Q: What does SevenNet-0 (machine-learned potential) give for Zr3Co3GeSi2 in #189?
A: The lowest q = 0 optical phonon frequency ν_opt (minus sign if imaginary) is 98.54 cm^-1.

Task: estimate the GFN1-xTB (tight binding) result for AlB3N2P2 in #44 (remark: doubtful: it relaxed to a cell whose proportions differ from the given one's by over 8%).
Answer: lowest q = 0 optical phonon frequency ν_opt (minus sign if imaginary) -78.07 cm^-1

Q: What does MACE-MPA-0 (machine-learned potential) give for Pb2TiRuO6 in #87?
A: The lowest q = 0 optical phonon frequency ν_opt (minus sign if imaginary) is -30.89 cm^-1.

Q: What does vdW-DF2 give for YPtBi in F-43m?
A: The lowest q = 0 optical phonon frequency ν_opt (minus sign if imaginary) is 96.27 cm^-1.

Q: What does PET-OMat-S (machine-learned potential) give for FeMoPBi in Pm?
A: The lowest q = 0 optical phonon frequency ν_opt (minus sign if imaginary) is 68.22 cm^-1.

Task: estimate the revPBE result for NiRu in #123.
Answer: lowest q = 0 optical phonon frequency ν_opt (minus sign if imaginary) 171.2 cm^-1

Q: What does MACE-MPA-0 (machine-learned potential) give for Y2TaNbO8 in #5 (+1.5% uniaxial strain along [001])?
A: The lowest q = 0 optical phonon frequency ν_opt (minus sign if imaginary) is 103.6 cm^-1.

Q: What does PET-OMat-S (machine-learned potential) give for TaNbCrC3 in #44?
A: The lowest q = 0 optical phonon frequency ν_opt (minus sign if imaginary) is 97.26 cm^-1.

Task: estimate the DFT (PBEsol) result for C40 TaGe2.
Answer: lowest q = 0 optical phonon frequency ν_opt (minus sign if imaginary) 78.73 cm^-1

Task: estimate the PET-OMat-S (machine-learned potential) result for In3GaSb4 in #160.
Answer: lowest q = 0 optical phonon frequency ν_opt (minus sign if imaginary) 20.84 cm^-1

Q: What does PET-OMat-S+D3(BJ) (machine-learned potential) give for Sb2Se2Te in #166 (+3% biaxial strain in the (0001) plane, other dimensions held)?
A: The lowest q = 0 optical phonon frequency ν_opt (minus sign if imaginary) is 54.94 cm^-1.

Task: estimate the Stillinger-Weber (force field) result for Zn2SeTe in #115.
Answer: lowest q = 0 optical phonon frequency ν_opt (minus sign if imaginary) 107.7 cm^-1

Q: What does PET-MAD-S 1.6 (machine-learned potential) give for tetragonal PbTiO3 (-0.8% biaxial strain in the (001) plane)?
A: The lowest q = 0 optical phonon frequency ν_opt (minus sign if imaginary) is 97.63 cm^-1.

Task: estimate the GFN1-xTB (tight binding) result for ZrTi3S8 in Cmmm (remark: doubtful: it relaxed to a cell whose proportions differ from the given one's by over 8%).
Answer: lowest q = 0 optical phonon frequency ν_opt (minus sign if imaginary) 17.18 cm^-1

Q: What does MACE-MPA-0+D3(BJ) (machine-learned potential) give for LaYAl2O6 in #155?
A: The lowest q = 0 optical phonon frequency ν_opt (minus sign if imaginary) is -69.09 cm^-1.

Task: estimate the SevenNet-0 (machine-learned potential) result for CdZnNI in #160.
Answer: lowest q = 0 optical phonon frequency ν_opt (minus sign if imaginary) 31.52 cm^-1